Calculated properties

compound & space group & system & method & remark & result \\
\hline
HfGeO4 & I41/a & (101) surface, ending in HfO over O & DFT-r2SCAN & - & outer atoms move out from slab middle (Hf) -0.32 Å; outer atoms move out from slab middle (O) 0.25 Å \\
BaRh$_{2}$P$_{2}$ (001) surface & I4/mmm, No. 139 & top layer half a layer of Ba, then P & DFT-r2SCAN & - & outer atoms move out from slab middle (Ba) -0.37 Å \\
SrIrSi2 & Cmcm & (001) surface, ending in SrIrSi2 over SrIrSi2 & DFT-r2SCAN & - & outer atoms move out from slab middle (Sr) 0.18 Å; outer atoms move out from slab middle (Ir) -0.04 Å; outer atoms move out from slab middle (Si) -0.04 Å \\
BaPt$_{2}$O$_{6}$ (0001) surface & P$\bar{3}$1m, No. 162 & top layer half a layer of Ba, then 3 O & DFT-r2SCAN & - & outer atoms move out from slab middle (Ba) -0.45 Å \\
gersdorffite (nickel arsenic sulfide) & P2$_{1}$3, No. 198 & (110) surface plane, top layer S, then Ni$_{2}$AsS & DFT-r2SCAN & - & outer atoms move out from slab middle (S) 0.04 Å \\
orthorhombic ytterbium fluoride (001) surface & - & top layer 2 F, then F & DFT-r2SCAN & - & outer atoms move out from slab middle (F) 0.32 Å \\
Sr$_{3}$Ti$_{2}$O$_{5}$F$_{4}$ (100) surface & I4/mmm, No. 139 & top layer Sr$_{3}$Ti$_{2}$O$_{5}$F$_{4}$, then Sr$_{3}$Ti$_{2}$O$_{5}$F$_{4}$ & DFT-r2SCAN & - & outer atoms move out from slab middle (Sr) -0.12 Å; outer atoms move out from slab middle (O) -0.01 Å; outer atoms move out from slab middle (Ti) -0.17 Å \\
HfZrCuSi4 & Cmcm & (110) surface, ending in Hf over Si & DFT-r2SCAN & - & outer atoms move out from slab middle (Hf) -0.23 Å \\
Bi$_{3}$AsS$_{6}$ (110) surface & Cmc2$_{1}$, No. 36 & top layer S, then Bi & r²SCAN+rVV10 & - & outer atoms move out from slab middle (S) 0.06 Å \\
BaPt(PO$_{4}$)$_{2}$ (001) surface & C2/m, No. 12 & top layer half a layer of Ba, then O & DFT-r2SCAN & - & outer atoms move out from slab middle (Ba) -0.35 Å \\
SrGaSn (10$\bar{1}$4) surface & P6$_{3}$/mmc, No. 194 & top layer Ga, then Sn & DFT-r2SCAN & - & outer atoms move out from slab middle (Ga) -0.57 Å \\
TiRu$_{4}$Al$_{3}$ (101) surface & I4/mmm, No. 139 & top layer half a layer of Al, then Ru, Al, Ru and Ti & DFT-r2SCAN & - & outer atoms move out from slab middle (Al) -0.20 Å \\
BaCuScSe3 & Cmcm & (100) surface, ending in BaCuScSe3 over BaCuScSe3 & DFT-r2SCAN & - & outer atoms move out from slab middle (Sc) -0.50 Å; outer atoms move out from slab middle (Ba) 0.07 Å; outer atoms move out from slab middle (Cu) -0.32 Å \\
rock-salt yttrium phosphide (111) surface & Fm$\bar{3}$m, No. 225 & top layer half a layer of Y, then P & DFT-r2SCAN & - & outer atoms move out from slab middle (Y) -0.42 Å \\
TaVO$_{4}$ (010) surface & C2/m, No. 12 & top layer TaVO$_{4}$, then TaVO$_{4}$ & r²SCAN+U & - & outer atoms move out from slab middle (V) 0.02 Å; outer atoms move out from slab middle (Ta) -0.08 Å \\
beta-brass (CuZn) & Pm-3m & (111) surface, ending in half a plane of Zn over Cu & DFT-r2SCAN & - & outer atoms move out from slab middle (Zn) -0.27 Å \\
CaNi$_{3}$ (01$\bar{1}$2) surface & R$\bar{3}$m, No. 166 & top layer 3 Ni, then Ca & DFT-r2SCAN & - & outer atoms move out from slab middle (Ni) -0.16 Å \\
Ti$_{3}$AuAl$_{2}$ (010) surface & Cmmm, No. 65 & top layer Ti, then Al & DFT-r2SCAN & - & outer atoms move out from slab middle (Ti) -0.05 Å \\
Eu2In & Pnma & (101) surface, ending in In over Eu and 2 Eu & DFT-r2SCAN & - & outer atoms move out from slab middle (In) -0.21 Å \\
TaB & Cmcm & (001) surface, ending in TaB over TaB & DFT-r2SCAN & - & outer atoms move out from slab middle (Ta) -0.09 Å; outer atoms move out from slab middle (B) -0.10 Å \\
calcite calcium carbonate (10$\bar{1}$1) surface & - & top layer half a layer of CaO$_{2}$, then CO & DFT-r2SCAN & - & outer atoms move out from slab middle (Ca) -0.39 Å \\
Co$_{2}$ZnGa (112) surface & I4/mmm, No. 139 & top layer Co$_{2}$ZnGa, then Co$_{2}$ZnGa & DFT-r2SCAN & - & outer atoms move out from slab middle (Zn) 0.18 Å; outer atoms move out from slab middle (Ga) 0.17 Å; outer atoms move out from slab middle (Co) -0.07 Å \\
Y$_{4}$CS$_{2}$ (110) surface & Cmmm, No. 65 & top layer half a layer of S, then 2 Y & DFT-r2SCAN & - & outer atoms move out from slab middle (S) -0.04 Å \\
Co$_{5}$Ga$_{6}$ (011) surface & Immm, No. 71 & top layer Ga, then Co and Ga & DFT-r2SCAN & - & outer atoms move out from slab middle (Ga) -0.08 Å \\
Ba$_{2}$GeTe$_{2}$S$_{2}$ (001) surface & P2$_{1}$/m, No. 11 & top layer Ba, then Te and 2 S & r²SCAN+rVV10 & - & outer atoms move out from slab middle (Ba) -0.36 Å \\
Zr$_{3}$Cu$_{4}$Si$_{6}$ (107) surface & I4/mmm, No. 139 & top layer Cu, then ZrSi & DFT-r2SCAN & - & outer atoms move out from slab middle (Cu) -0.07 Å \\
BaMgSi & Pnma & (001) surface, ending in Ba over Si & DFT-r2SCAN & The ionisation energy lies outside the usual range, so it may be wrong & outer atoms move out from slab middle (Ba) -0.20 Å \\
YIr3B2 & P6/mmm & (10-11) surface, ending in half a plane of Ir over B & DFT-r2SCAN & - & outer atoms move out from slab middle (Ir) -0.44 Å \\
lautite (CuAsS) & Pnma & (201) surface, ending in Cu over As & DFT-r2SCAN & - & outer atoms move out from slab middle (Cu) -0.60 Å \\
Chevrel-phase DyMo$_{6}$S$_{8}$ (10$\bar{1}$1) surface & - & top layer half a layer of Dy, then S & DFT-r2SCAN & - & outer atoms move out from slab middle (Dy) -1.74 Å \\
HgCdSe$_{2}$ (101) surface & I$\bar{4}$2d, No. 122 & top layer half a layer of Se, then Hg, Se and Cd & r²SCAN+rVV10 & - & outer atoms move out from slab middle (Se) -0.11 Å \\
trigonal magnesium bismuthide (10$\bar{1}$1) surface & - & top layer Mg, then Bi & r²SCAN+rVV10 & - & outer atoms move out from slab middle (Mg) -0.26 Å \\